Relaxed structures from a DFT study of interstitial H near the interface of amorphous SiO2 on monolayer MoS2

They can include metastable forms and reference structures, such as a clean host or a free molecule. Learned potentials proposed many of the starting structures, and made any amorphous part.

A periodic cell (H9Mo16O86S32Si41, charge -1), relaxed in r2SCAN+rVV10:
184
Lattice="12.6898 0 0 0 10.9897 0 0 0 22.2049" pbc="T T T"
S 0.473 0.049 1.362
S 3.647 0.05 1.356
S 6.823 0.056 1.374
S 9.991 0.053 1.376
S 2.062 2.805 1.365
S 5.238 2.803 1.372
S 8.411 2.802 1.378
S 11.579 2.804 1.37
S 3.646 5.548 1.374
S 6.817 5.544 1.391
S 10.002 5.547 1.387
S 0.478 5.55 1.375
S 2.065 8.286 1.372
S 5.235 8.293 1.372
S 8.411 8.312 1.389
S 11.578 8.294 1.375
Mo 0.479 1.883 2.922
Mo 3.647 1.883 2.918
Mo 6.822 1.886 2.933
Mo 9.997 1.885 2.934
Mo 2.064 4.631 2.932
Mo 5.229 4.63 2.937
Mo 8.414 4.63 2.939
Mo 11.584 4.635 2.934
Mo 0.481 7.382 2.933
Mo 3.644 7.376 2.932
Mo 6.828 7.384 2.935
Mo 9.993 7.381 2.938
Mo 2.062 10.124 2.917
Mo 5.231 10.133 2.923
Mo 8.406 10.131 2.941
Mo 11.581 10.129 2.93
S 0.481 0.054 4.481
S 3.64 0.058 4.472
S 6.812 0.057 4.491
S 9.993 0.053 4.487
S 2.065 2.794 4.48
S 5.228 2.795 4.487
S 8.411 2.798 4.494
S 11.59 2.805 4.475
S 3.645 5.546 4.492
S 6.821 5.547 4.49
S 9.996 5.547 4.495
S 0.477 5.55 4.494
S 2.063 8.302 4.488
S 5.235 8.296 4.474
S 8.407 8.298 4.499
S 11.583 8.298 4.49
H 4.902 9.098 6.65
H 11.762 6.564 7.031
O 11.104 1.361 7.151
O 4.693 9.789 7.29
H 10.926 0.469 7.464
O 11.079 3.928 7.719
O 11.116 6.593 7.745
H 10.297 8.289 7.71
O 9.771 9.105 7.768
O 0.702 2.614 7.906
O 7.259 9.797 8.03
Si 11.758 2.505 8.077
Si 5.728 10.091 8.486
Si 10.971 5.245 8.663
O 3.196 2.041 8.822
Si 8.503 9.061 8.771
O 5.455 0.631 8.941
Si 1.645 2.255 9.189
O 8.158 7.548 9.228
O 9.51 5.31 9.342
O 5.542 3.172 9.45
Si 4.631 1.853 9.577
O 6.806 5.363 9.559
O 11.501 2.209 9.672
O 12.179 5.16 9.734
O 1.016 0.866 9.812
O 5.508 9.13 9.767
Si 8.202 6.095 9.904
O 8.799 9.879 10.128
O 1.465 3.443 10.296
Si 5.676 4.513 10.338
O 4.243 5.24 10.366
Si 12.24 1.034 10.521
O 1.824 6.049 10.511
O 11.266 10.731 10.497
Si 0.755 4.849 10.684
O 3.757 7.703 11.02
Si 4.675 8.993 11.129
Si 9.753 10.695 11.106
O 9.193 1.231 11.226
O 4.369 1.72 11.172
Si 3.272 6.203 11.211
O 3.657 10.237 11.318
O 8.265 6.049 11.526
O 6.029 4.309 11.907
O 12.553 1.437 12.058
O 10.713 5.868 12.066
Si 3.856 0.589 12.206
O 9.239 3.622 12.311
O 0.357 4.892 12.265
O 5.724 8.927 12.369
Si 8.709 2.105 12.504
Si 9.283 5.243 12.488
O 7.086 2.093 12.58
O 0.779 10.007 12.596
O 9.727 10.031 12.586
O 2.44 1.065 12.813
O 3.214 5.882 12.81
O 12.595 7.502 12.898
Si 0.901 0.6 12.985
Si 12.056 5.975 12.959
Si 6.172 3.305 13.156
O 4.986 0.246 13.311
Si 0.752 8.705 13.563
O 2.275 8.173 13.749
Si 5.886 9.926 13.651
O 9.225 1.283 13.821
O 4.751 2.866 13.8
O 7.44 10.29 13.91
Si 9.024 10.65 13.928
O 9.063 5.561 14.05
Si 2.828 6.703 14.165
O 6.991 3.981 14.387
O 0.441 0.809 14.509
O 11.645 5.622 14.484
O 1.642 5.974 15.018
O 0.161 9.218 14.995
O 5.265 9.248 14.953
O 4.124 6.883 15.106
Si 10.195 5.902 15.158
O 9.775 10.042 15.212
Si 4.192 2.9 15.334
O 2.908 3.844 15.368
O 9.948 7.452 15.485
Si 0.458 10.671 15.682
O 3.782 1.431 15.831
Si 6.904 3.744 15.992
Si 4.804 8.077 15.97
Si 1.87 4.807 16.134
O 5.332 3.521 16.314
Si 9.724 8.823 16.285
O 1.924 10.649 16.337
O 7.739 2.406 16.396
O 10.098 4.962 16.461
O 0.587 3.912 16.605
O 6.138 7.507 16.695
O 12.065 0.124 16.752
O 7.528 4.965 16.86
Si 2.868 0.789 17.012
O 8.296 8.94 17.007
O 3.875 8.703 17.12
O 10.845 8.845 17.436
O 9.794 1.162 17.47
O 2.497 5.444 17.486
Si 8.974 4.901 17.632
O 1.943 1.937 17.681
Si 6.931 8.483 17.723
Si 8.498 2.061 17.803
Si 11.282 0.808 17.975
Si 0.73 2.975 17.956
O 6.047 9.799 18.048
O 3.801 0.145 18.13
H 1.467 8.475 18.105
O 12.078 2.169 18.36
O 9.014 3.487 18.421
Si 4.411 9.637 18.404
H 7.019 0.558 18.612
O 9.262 6.142 18.605
O 7.511 1.357 18.859
Si 10.98 9.097 19.04
Si 2.159 5.249 19.084
O 7.241 7.691 19.093
O 1.144 3.962 19.167
O 11.168 10.719 19.192
Si 1.137 8.134 19.504
H 4.037 4.197 19.666
O 1.451 6.536 19.705
Si 8.675 7.231 19.667
O 12.203 8.287 19.658
O 9.653 8.516 19.774
O 4.157 9.065 19.821
O 3.513 4.958 19.924
H 2.874 9.12 20.365
O 1.834 9.062 20.596
O 8.506 6.552 21.118
H 7.646 6.184 21.343

A periodic cell (H9Mo16O86S32Si41, charge -1), relaxed in r2SCAN+rVV10:
184
Lattice="12.6898 0 0 0 10.9897 0 0 0 22.2049" pbc="T T T"
H 11.468 6.239 0.347
S 10.532 5.678 1.245
S 0.848 0.107 1.49
S 4.018 0.106 1.498
S 7.185 0.107 1.501
S 10.355 0.102 1.493
S 5.615 2.849 1.528
S 11.936 2.83 1.475
S 2.441 2.857 1.491
S 8.769 2.888 1.543
S 0.886 5.61 1.471
S 4.041 5.59 1.505
S 7.233 5.553 1.547
S 2.454 8.35 1.517
S 5.612 8.328 1.509
S 8.755 8.34 1.481
S 11.96 8.362 1.481
Mo 0.847 1.94 3.038
Mo 11.948 4.711 2.979
Mo 0.849 7.432 3.041
Mo 10.379 7.397 2.984
Mo 8.771 10.158 3.043
Mo 11.952 10.178 3.049
Mo 4.014 1.934 3.059
Mo 7.189 1.917 3.086
Mo 10.345 1.929 3.059
Mo 2.444 4.684 3.056
Mo 5.598 4.677 3.089
Mo 4.021 7.416 3.063
Mo 7.196 7.399 3.063
Mo 2.43 10.186 3.057
Mo 5.6 10.174 3.056
Mo 8.747 4.648 3.196
S 0.838 0.115 4.607
S 4.011 0.109 4.611
S 7.189 0.07 4.619
S 10.347 0.078 4.587
S 2.421 2.85 4.608
S 5.594 2.834 4.634
S 11.95 2.878 4.563
S 0.825 5.593 4.585
S 4.004 5.594 4.632
S 10.398 5.605 4.579
S 2.424 8.347 4.611
S 5.613 8.333 4.598
S 8.793 8.318 4.587
S 11.931 8.327 4.584
S 8.775 2.793 4.674
S 7.159 5.601 4.674
H 11.008 6.375 6.745
H 4.955 8.909 6.655
H 10.521 0.831 7.082
O 11.388 1.238 7.151
O 4.635 9.463 7.382
O 10.924 3.886 7.676
O 10.989 6.543 7.704
H 10.297 8.326 7.715
O 9.719 9.107 7.754
O 0.663 2.753 7.925
Si 11.732 2.532 8.03
O 7.226 9.831 8.02
Si 5.678 10.053 8.448
Si 10.798 5.207 8.614
O 5.305 0.621 8.695
Si 8.447 9.035 8.735
O 3.123 2.135 8.876
O 8.034 7.515 9.113
Si 1.568 2.332 9.21
O 9.319 5.224 9.285
Si 4.583 1.797 9.507
O 5.534 3.093 9.458
O 6.594 5.395 9.495
O 11.409 2.232 9.62
O 11.974 5.139 9.73
O 0.948 0.912 9.768
Si 8.03 6.071 9.798
O 5.548 9.292 9.872
O 8.761 9.762 10.15
Si 5.527 4.476 10.281
O 4.029 5.068 10.262
Si 12.154 1.049 10.44
O 1.314 3.467 10.364
O 1.636 6.06 10.435
O 11.216 10.722 10.423
Si 0.562 4.87 10.674
O 3.723 7.596 10.683
Si 3.129 6.158 11.032
Si 9.718 10.661 11.048
O 9.118 1.191 11.129
O 4.425 1.495 11.095
Si 4.543 8.906 11.05
O 3.463 10.087 11.304
O 8.093 6.043 11.423
O 5.859 4.335 11.873
O 12.443 1.452 11.992
O 10.544 5.968 11.992
Si 3.753 0.461 12.129
O 9.146 3.631 12.177
O 0.165 4.975 12.265
O 6.981 2.104 12.393
Si 8.606 2.111 12.36
Si 9.137 5.256 12.359
O 5.452 8.699 12.385
O 0.743 10.052 12.503
O 9.758 10.069 12.567
O 2.374 1.11 12.661
O 3.112 5.935 12.651
O 12.524 7.589 12.744
Si 0.842 0.646 12.873
Si 11.877 6.115 12.891
Si 6.058 3.258 13.051
O 4.776 0.047 13.326
Si 0.69 8.751 13.455
Si 5.792 9.786 13.541
O 7.312 10.302 13.495
O 9.061 1.314 13.72
O 4.657 2.743 13.694
O 2.208 8.203 13.692
Si 8.86 10.679 13.783
O 8.869 5.553 13.916
Si 2.777 6.716 14.027
O 6.88 3.856 14.325
O 0.455 0.857 14.42
O 11.409 5.973 14.442
O 1.604 5.991 14.909
O 4.144 6.817 14.908
O 0.051 9.259 14.872
O 5.57 9.073 14.965
Si 9.904 6.015 15.062
Si 4.057 2.815 15.205
O 2.819 3.819 15.21
O 9.337 10.07 15.184
O 9.321 7.453 15.516
Si 0.264 10.716 15.563
O 3.549 1.369 15.71
Si 4.827 7.944 15.846
Si 6.766 3.634 15.927
Si 1.809 4.796 15.992
O 5.192 3.383 16.224
O 9.924 4.976 16.298
Si 9.243 8.878 16.267
O 7.603 2.32 16.406
O 11.735 0.214 16.461
O 0.507 3.923 16.459
O 1.612 10.686 16.451
O 3.67 8.682 16.705
O 7.363 4.885 16.775
Si 2.664 0.817 16.946
O 5.923 7.368 16.911
O 7.862 9.103 17.11
O 10.533 8.903 17.22
O 2.453 5.402 17.356
Si 8.838 4.896 17.498
O 9.595 1.089 17.601
O 1.885 2.03 17.672
Si 11.157 0.808 17.842
Si 8.358 2.083 17.836
Si 0.605 3.026 17.836
O 3.639 0.069 17.989
Si 6.669 8.381 17.965
Si 3.855 9.457 18.122
O 11.967 2.176 18.176
O 8.951 3.517 18.331
O 9.137 6.157 18.43
O 5.444 9.318 18.527
O 12.675 8.476 18.677
Si 11.161 9.057 18.702
H 6.806 0.768 18.827
O 7.337 1.556 18.969
O 0.963 4.049 19.037
Si 2.108 5.217 18.952
O 11.278 10.662 19
O 2.721 8.865 19.1
O 7.396 7.801 19.285
O 1.545 6.583 19.56
Si 8.877 7.205 19.642
Si 1.315 8.18 19.581
H 3.806 3.964 19.734
O 10.105 8.283 19.669
O 3.433 4.845 19.793
O 0.92 8.754 21.025
O 8.882 6.495 21.072
H 8.095 6.149 21.507
H 1.547 8.678 21.76

A periodic cell (H9Mo16O86S32Si41, charge +1), relaxed in r2SCAN+rVV10:
184
Lattice="12.6898 0 0 0 10.9897 0 0 0 22.2049" pbc="T T T"
S 0.83 0.163 1.407
S 4.008 0.164 1.399
S 7.18 0.161 1.404
S 10.351 0.155 1.405
S 2.42 2.913 1.395
S 5.602 2.909 1.401
S 8.771 2.904 1.407
S 11.936 2.906 1.4
S 7.181 5.644 1.421
S 0.839 5.668 1.391
S 4.016 5.655 1.404
S 10.359 5.652 1.417
S 2.434 8.409 1.435
S 5.602 8.403 1.406
S 8.772 8.406 1.411
S 11.923 8.4 1.42
Mo 4.01 1.998 2.949
Mo 0.837 1.996 2.956
Mo 7.184 1.991 2.963
Mo 10.355 1.988 2.963
Mo 2.426 4.743 2.953
Mo 5.593 4.734 2.965
Mo 8.776 4.731 2.968
Mo 11.942 4.74 2.956
Mo 0.831 7.491 2.965
Mo 4.019 7.481 2.964
Mo 7.191 7.485 2.961
Mo 10.349 7.482 2.974
Mo 5.592 10.24 2.96
Mo 8.762 10.23 2.962
Mo 11.937 10.234 2.967
Mo 2.423 10.25 2.967
S 0.834 0.171 4.524
S 4.007 0.182 4.51
S 7.176 0.161 4.523
S 10.341 0.151 4.508
S 2.424 2.912 4.511
S 5.593 2.903 4.519
S 8.772 2.899 4.526
S 11.945 2.915 4.506
S 10.359 5.646 4.526
S 0.837 5.655 4.513
S 4.008 5.651 4.52
S 7.185 5.65 4.521
S 2.426 8.409 4.519
S 5.605 8.399 4.506
S 8.762 8.4 4.527
S 11.937 8.402 4.53
H 4.744 8.971 6.694
O 11.25 1.358 7.055
O 4.599 9.781 7.194
H 10.731 0.614 7.379
H 11.902 6.74 7.458
O 10.979 3.946 7.677
H 10.209 8.334 7.729
O 9.654 9.132 7.747
O 11.042 6.627 7.876
Si 11.718 2.55 8.035
O 0.66 2.736 7.952
O 7.153 9.822 8.014
Si 5.605 10.081 8.42
Si 10.816 5.217 8.679
Si 8.381 9.049 8.741
O 5.322 0.615 8.87
O 3.106 2.081 8.928
O 8.005 7.522 9.109
Si 1.547 2.278 9.243
O 9.309 5.258 9.253
O 5.488 3.13 9.504
O 6.595 5.39 9.541
Si 4.564 1.821 9.604
O 11.369 2.181 9.596
O 5.332 9.084 9.663
O 0.899 0.852 9.755
O 11.956 5.036 9.811
Si 8.023 6.086 9.814
O 8.677 9.782 10.152
Si 5.519 4.502 10.35
O 4.048 5.154 10.319
Si 12.111 1.003 10.435
O 1.294 3.38 10.428
O 11.148 10.695 10.397
O 1.6 5.979 10.47
Si 0.548 4.783 10.75
O 3.53 7.65 10.873
Si 4.471 8.922 11
O 9.066 1.19 11.147
Si 3.067 6.148 11.11
Si 9.657 10.659 11.05
O 4.401 1.605 11.205
O 3.489 10.186 11.239
O 8.112 6.063 11.435
O 5.835 4.339 11.947
O 12.402 1.392 11.988
O 10.55 5.942 12.021
Si 3.735 0.498 12.169
O 9.114 3.627 12.179
O 5.508 8.793 12.247
O 0.155 4.911 12.338
Si 8.577 2.111 12.389
Si 9.131 5.248 12.375
O 6.951 2.106 12.473
O 0.75 10.012 12.535
O 9.728 10.059 12.564
O 2.337 1.103 12.697
O 3.023 5.853 12.72
O 12.541 7.543 12.779
Si 0.811 0.614 12.883
Si 11.874 6.077 12.929
Si 6.03 3.263 13.131
O 4.734 0.032 13.368
Si 0.681 8.718 13.494
Si 5.796 9.794 13.489
O 7.3 10.346 13.513
O 9.075 1.316 13.737
O 4.626 2.771 13.814
O 2.192 8.163 13.775
Si 8.855 10.684 13.79
O 8.858 5.531 13.935
Si 2.74 6.666 14.082
O 0.413 0.839 14.429
O 6.867 3.846 14.408
O 11.402 5.955 14.48
O 4.129 6.735 14.932
O 5.598 8.97 14.86
O 0.017 9.243 14.901
O 1.582 5.961 15.013
Si 9.892 5.985 15.082
O 9.337 10.049 15.183
Si 4.083 2.793 15.345
O 2.888 3.849 15.498
O 9.301 7.417 15.55
Si 0.215 10.709 15.573
O 3.528 1.347 15.814
Si 4.852 7.896 15.787
Si 6.811 3.579 16.001
Si 1.787 4.817 16.128
O 9.931 4.939 16.315
Si 9.228 8.858 16.257
O 7.694 2.282 16.45
O 5.257 3.275 16.357
O 11.691 0.227 16.477
O 1.546 10.678 16.498
O 0.512 3.916 16.61
O 3.705 8.689 16.627
O 7.385 4.831 16.871
O 5.928 7.333 16.881
Si 2.624 0.768 17.017
O 7.853 9.091 17.112
O 10.521 8.879 17.224
Si 8.882 4.844 17.54
O 2.313 5.544 17.531
O 9.582 0.983 17.773
O 1.879 1.982 17.79
Si 11.161 0.748 17.9
Si 8.387 2.051 17.91
Si 0.592 2.957 17.937
Si 6.674 8.332 17.942
Si 3.867 9.371 18.078
O 3.543 10.952 18.08
O 11.955 2.123 18.273
O 9.034 3.47 18.379
O 9.205 6.097 18.48
O 5.431 9.241 18.532
O 12.653 8.308 18.676
Si 11.146 8.991 18.695
H 6.795 0.806 18.911
O 7.308 1.609 19.029
O 2.74 8.608 19.006
O 11.391 10.569 19.018
Si 2.099 5.112 19.063
O 0.969 3.97 19.179
O 7.401 7.733 19.255
Si 8.881 7.164 19.647
Si 1.292 8.235 19.568
O 10.108 8.248 19.694
H 3.95 4.087 19.864
O 3.419 4.885 19.934
O 1.449 6.493 19.899
H 1.181 6.288 20.821
O 0.945 8.855 20.991
O 8.848 6.507 21.108
H 8.049 6.082 21.438
H 1.611 8.939 21.694

A periodic cell (H9Mo16O86S32Si41, net moment 1 μB), relaxed in r2SCAN+rVV10:
184
Lattice="12.6898 0 0 0 10.9897 0 0 0 22.2049" pbc="T T T"
H 11.243 6.09 0.348
S 10.426 5.585 1.349
S 0.81 0.037 1.51
S 3.973 0.036 1.514
S 7.136 0.037 1.511
S 10.318 0.033 1.498
S 2.398 2.787 1.507
S 5.564 2.781 1.528
S 8.723 2.783 1.526
S 11.909 2.765 1.484
S 0.841 5.542 1.496
S 3.984 5.525 1.521
S 7.15 5.507 1.533
S 2.41 8.28 1.543
S 5.561 8.271 1.517
S 8.721 8.29 1.495
S 11.919 8.297 1.504
Mo 11.923 4.623 3.011
Mo 10.327 7.367 3.022
Mo 0.807 1.87 3.055
Mo 3.974 1.867 3.07
Mo 7.146 1.853 3.083
Mo 10.32 1.865 3.055
Mo 2.395 4.614 3.072
Mo 5.553 4.61 3.089
Mo 8.694 4.577 3.134
Mo 3.982 7.35 3.081
Mo 0.805 7.364 3.068
Mo 7.159 7.353 3.059
Mo 2.391 10.119 3.079
Mo 5.557 10.109 3.072
Mo 8.728 10.103 3.056
Mo 11.908 10.114 3.062
S 0.795 0.047 4.627
S 3.973 0.045 4.628
S 7.146 0.019 4.631
S 10.309 0.026 4.601
S 2.383 2.78 4.626
S 5.557 2.772 4.64
S 11.909 2.805 4.58
S 0.785 5.525 4.614
S 3.966 5.524 4.644
S 10.328 5.527 4.567
S 2.387 8.279 4.633
S 5.578 8.266 4.613
S 8.745 8.266 4.604
S 11.892 8.272 4.613
S 8.737 2.746 4.657
S 7.131 5.533 4.656
H 4.865 8.778 6.827
O 11.18 1.354 7.1
H 11.772 6.661 7.146
O 4.618 9.546 7.352
H 10.8 0.549 7.467
O 10.991 3.955 7.652
H 10.258 8.355 7.691
O 9.72 9.164 7.74
O 11.035 6.633 7.765
O 0.655 2.735 7.907
Si 11.715 2.558 8.028
O 7.211 9.853 7.991
Si 5.671 10.087 8.448
Si 10.845 5.252 8.621
O 5.307 0.65 8.697
Si 8.438 9.079 8.722
O 3.12 2.138 8.854
O 8.045 7.553 9.083
Si 1.566 2.329 9.199
O 9.35 5.291 9.227
O 5.528 3.131 9.427
Si 4.582 1.833 9.502
O 6.63 5.413 9.47
O 11.404 2.234 9.607
O 12.004 5.125 9.742
O 0.937 0.91 9.753
Si 8.055 6.109 9.775
O 5.551 9.289 9.848
O 8.744 9.812 10.129
O 4.065 5.127 10.24
Si 5.552 4.509 10.264
Si 12.153 1.06 10.443
O 1.326 3.459 10.357
O 1.657 6.056 10.426
O 11.206 10.738 10.402
Si 0.591 4.866 10.69
O 3.699 7.645 10.683
Si 3.147 6.188 11.027
Si 4.544 8.941 11.044
Si 9.71 10.69 11.042
O 9.129 1.224 11.123
O 4.428 1.552 11.091
O 3.483 10.142 11.274
O 8.131 6.074 11.395
O 5.883 4.361 11.853
O 12.444 1.465 11.987
O 10.576 5.977 11.981
Si 3.762 0.506 12.122
O 9.158 3.659 12.168
O 0.193 4.982 12.276
Si 9.161 5.283 12.348
O 6.993 2.132 12.39
Si 8.617 2.14 12.36
O 5.456 8.738 12.374
O 0.758 10.072 12.494
O 2.377 1.143 12.648
O 3.137 5.955 12.642
O 9.749 10.089 12.554
O 12.552 7.602 12.733
Si 0.851 0.665 12.87
Si 11.902 6.13 12.891
Si 6.072 3.291 13.042
O 4.781 0.084 13.316
Si 0.712 8.768 13.446
Si 5.792 9.819 13.54
O 7.314 10.33 13.505
O 9.074 1.337 13.714
O 4.67 2.778 13.685
O 2.232 8.225 13.679
Si 8.863 10.704 13.781
O 8.884 5.591 13.9
Si 2.794 6.737 14.017
O 6.892 3.895 14.315
O 0.462 0.874 14.415
O 11.423 6.001 14.438
O 1.611 6.011 14.887
O 4.155 6.832 14.906
O 0.072 9.274 14.864
O 5.554 9.105 14.96
Si 9.916 6.043 15.054
Si 4.073 2.843 15.197
O 2.829 3.841 15.202
O 9.353 10.093 15.176
O 9.33 7.476 15.519
Si 0.284 10.729 15.558
O 3.574 1.395 15.706
Si 4.83 7.963 15.842
Si 6.779 3.666 15.917
Si 1.814 4.819 15.973
O 5.205 3.416 16.217
O 9.935 4.998 16.286
Si 9.251 8.905 16.262
O 7.617 2.348 16.388
O 0.517 3.943 16.447
O 1.638 10.704 16.436
O 11.76 0.219 16.466
O 3.674 8.686 16.716
O 7.377 4.911 16.776
Si 2.684 0.838 16.936
O 5.938 7.392 16.9
O 7.87 9.134 17.105
O 10.534 8.923 17.226
O 2.455 5.437 17.334
Si 8.855 4.912 17.489
O 9.613 1.109 17.582
O 1.9 2.05 17.661
Si 11.173 0.829 17.834
Si 8.372 2.101 17.814
Si 0.621 3.046 17.823
O 3.654 0.086 17.985
Si 6.68 8.403 17.955
Si 3.865 9.473 18.123
O 11.984 2.196 18.171
O 8.967 3.531 18.322
O 9.164 6.159 18.442
O 5.454 9.329 18.533
O 12.683 8.502 18.683
Si 11.169 9.086 18.7
H 6.783 0.811 18.766
O 7.351 1.564 18.945
Si 2.119 5.246 18.927
O 0.979 4.075 19.023
O 11.282 10.688 19.003
O 2.731 8.892 19.114
O 7.415 7.813 19.272
H 3.951 4.094 19.509
O 1.55 6.6 19.565
Si 8.898 7.228 19.627
Si 1.324 8.198 19.576
O 10.124 8.303 19.681
O 3.456 4.877 19.759
O 0.928 8.754 21.036
O 8.884 6.538 21.083
H 8.094 6.081 21.387
H 1.592 8.705 21.736

A periodic cell (H9Mo16O86S32Si41, net moment 1 μB), relaxed in r2SCAN+rVV10:
184
Lattice="12.6898 0 0 0 10.9897 0 0 0 22.2049" pbc="T T T"
S 10.092 0.049 1.442
S 0.57 0.052 1.436
S 3.746 0.054 1.428
S 6.922 0.053 1.439
S 2.16 2.806 1.433
S 5.341 2.8 1.436
S 8.512 2.797 1.443
S 11.679 2.802 1.438
S 0.576 5.549 1.443
S 3.748 5.541 1.438
S 6.922 5.537 1.45
S 5.339 8.291 1.437
S 8.513 8.303 1.447
S 11.675 8.292 1.446
S 10.103 5.542 1.453
S 2.162 8.29 1.458
Mo 0.579 1.885 2.991
Mo 3.749 1.886 2.984
Mo 6.923 1.883 2.998
Mo 10.097 1.881 3
Mo 2.164 4.631 2.999
Mo 5.333 4.627 2.999
Mo 8.514 4.625 3.003
Mo 11.684 4.632 3
Mo 0.573 7.376 3.005
Mo 3.752 7.37 2.994
Mo 6.931 7.377 2.993
Mo 10.091 7.376 3.003
Mo 2.161 10.134 2.993
Mo 5.332 10.131 2.99
Mo 8.505 10.124 3.001
Mo 11.679 10.126 3.001
S 3.743 0.065 4.54
S 2.166 2.796 4.549
S 11.688 2.805 4.54
S 5.34 8.288 4.534
S 10.086 0.047 4.55
S 0.578 0.057 4.554
S 6.914 0.052 4.556
S 5.332 2.795 4.552
S 8.511 2.793 4.56
S 0.577 5.545 4.563
S 3.75 5.544 4.556
S 6.924 5.544 4.553
S 10.094 5.543 4.561
S 2.167 8.299 4.552
S 8.504 8.293 4.561
S 11.677 8.295 4.561
H 4.89 9.085 6.672
O 11.177 1.328 7.108
H 11.811 6.617 7.147
O 4.708 9.836 7.25
H 10.842 0.501 7.471
O 11.037 3.92 7.683
H 10.294 8.34 7.746
O 11.083 6.595 7.778
O 9.759 9.15 7.806
O 0.693 2.663 7.902
Si 11.749 2.511 8.042
O 7.252 9.835 8.075
Si 5.706 10.111 8.483
Si 10.909 5.221 8.65
O 3.175 2.061 8.849
Si 8.485 9.07 8.8
O 5.426 0.639 8.959
Si 1.618 2.267 9.189
O 8.127 7.543 9.191
O 9.436 5.279 9.301
O 5.517 3.176 9.474
O 6.739 5.387 9.546
Si 4.607 1.859 9.602
O 11.459 2.191 9.624
O 12.087 5.094 9.749
O 5.428 9.115 9.725
O 0.987 0.86 9.767
Si 8.15 6.094 9.871
O 8.777 9.825 10.198
O 1.409 3.419 10.33
Si 5.617 4.537 10.332
O 4.182 5.261 10.307
O 1.73 6.025 10.44
Si 12.21 1.023 10.469
O 11.25 10.711 10.457
Si 0.678 4.822 10.684
O 3.617 7.725 10.952
Si 3.177 6.208 11.124
Si 4.572 8.988 11.072
Si 9.758 10.684 11.112
O 9.188 1.22 11.209
O 4.362 1.712 11.202
O 3.589 10.254 11.288
O 8.222 6.052 11.494
O 5.937 4.35 11.915
O 12.515 1.444 12.003
O 10.671 5.927 12.043
Si 3.805 0.579 12.209
O 9.233 3.641 12.266
O 0.297 4.916 12.273
O 5.616 8.876 12.316
Si 9.253 5.262 12.449
O 7.065 2.131 12.506
Si 8.691 2.127 12.459
O 0.783 10.032 12.577
O 9.803 10.071 12.617
O 3.115 5.876 12.723
O 2.402 1.093 12.822
O 12.607 7.54 12.835
Si 0.856 0.631 12.949
Si 12.012 6.037 12.932
Si 6.146 3.312 13.127
O 4.888 0.164 13.346
Si 0.741 8.732 13.537
Si 5.873 9.882 13.567
O 7.412 10.329 13.694
O 9.174 1.325 13.803
O 4.756 2.81 13.802
O 2.259 8.185 13.772
Si 8.98 10.691 13.885
O 9.024 5.572 14.012
Si 2.803 6.686 14.088
O 6.971 3.97 14.367
O 0.34 0.846 14.457
O 11.594 5.787 14.478
O 4.172 6.81 14.948
O 5.488 9.127 14.929
O 1.661 5.97 15.01
O 0.12 9.243 14.966
Si 10.12 5.968 15.133
O 9.572 10.082 15.246
Si 4.189 2.882 15.325
O 2.856 3.762 15.31
O 9.723 7.477 15.525
Si 0.366 10.716 15.63
Si 4.833 7.977 15.839
O 3.83 1.422 15.91
Si 6.879 3.767 15.975
Si 1.883 4.777 16.093
O 5.299 3.573 16.295
Si 9.506 8.861 16.308
O 1.849 10.718 16.264
O 7.69 2.426 16.426
O 10.082 4.99 16.417
O 0.578 3.945 16.608
O 12 0.171 16.723
O 7.516 4.996 16.825
O 5.98 7.387 16.822
O 3.739 8.689 16.814
Si 2.795 0.811 16.991
O 8.065 8.969 17.048
H 1.627 8.288 17.293
O 2.597 5.387 17.423
O 10.655 8.939 17.419
O 9.753 1.194 17.513
Si 8.967 4.939 17.591
O 1.934 1.974 17.697
Si 8.473 2.117 17.826
Si 6.795 8.366 17.832
Si 11.255 0.844 17.977
Si 0.712 3.017 17.961
O 3.622 0.027 18.135
O 1.136 8.362 18.119
Si 4.139 9.491 18.19
O 5.765 9.555 18.276
O 12.065 2.207 18.357
O 9.007 3.546 18.411
O 9.263 6.184 18.558
H 7.014 0.651 18.726
O 7.486 1.466 18.925
Si 2.413 5.091 19.028
Si 10.991 9.12 19.01
O 1.185 4.012 19.154
O 7.243 7.638 19.193
O 11.175 10.755 19.197
H 4.161 3.722 19.356
O 3.464 8.681 19.408
Si 1.947 8.055 19.497
O 3.778 4.535 19.691
Si 8.724 7.208 19.701
O 2.072 6.464 19.793
O 9.694 8.501 19.823
O 1.083 8.784 20.646
O 8.639 6.501 21.143
H 7.903 5.912 21.333
H 1.35 8.64 21.563
